First-principles data

DFT-r2SCAN predicts that a Ga atom (bonded to 4 O; 3.65 Å from the defect) at an O vacancy holding one H (charge +1; as H on metal; the missing O was bonded to 1 In, 1 Ga and 2 Zn; nearest metals Ga at 1.9 Å, In at 2.3 Å, Zn at 2.6 Å, Zn at 3.1 Å and In at 3.6 Å) in amorphous InGaZnO4 (remark: not checked against measurements; a learned potential made the glass; includes a lasting rearrangement of the glass; without the cell's charged background, about 0.2 eV higher per unit of positive charge; with the core hole its sign may differ) has a Ga 1s binding energy shift in the initial-state approximation, relative to the Ga mean in the pristine film of 0.01 eV and a change in the atom's initial-state Ga 1s binding energy on introducing the defect of 0.03 eV.

DFT-r2SCAN gives a Ga atom (neighbours O at 1.85, 1.86 and 1.88 Å; H at 1.59 Å; nearest metal Ga at 3.03 Å; 1.59 Å from the defect) at an O vacancy holding one H (charge -1; as H on metal; the missing O was bonded to 3 Ga; nearest metals Ga at 1.3 Å, Ga at 1.8 Å, Ga at 2.5 Å, Ga at 3.0 Å and Ga at 3.1 Å) in amorphous Ga2O3 (remark: not checked against measurements; a learned potential made the glass; metals trap two of the electrons, and in HSE06 such forms are almost never as stable as charge +1; without the cell's charged background, about 0.2 eV higher per unit of positive charge; with the core hole its sign may differ) a Ga 1s binding energy shift in the initial-state approximation, relative to the Ga mean in the pristine film of 0.47 eV and a change in the atom's initial-state Ga 1s binding energy on introducing the defect of 0.26 eV.

DFT-r2SCAN predicts that a Ga atom (bonded to 4 O; 3.97 Å from the defect) at an O vacancy holding two H (charge 0; as two H on metals; the missing O was bonded to 3 Ga; nearest metals Ga at 1.9 Å, Ga at 2.0 Å, Ga at 2.4 Å, Ga at 3.3 Å and Ga at 3.4 Å) in amorphous gallium zinc oxide with an atomic Ga:Zn ratio of 2:1 (remark: not checked against measurements; a learned potential made the glass; with the core hole its sign may differ) has a Ga 1s binding energy shift in the initial-state approximation, relative to the Ga mean in the pristine film of 0.23 eV and a change in the atom's initial-state Ga 1s binding energy on introducing the defect of -0.07 eV.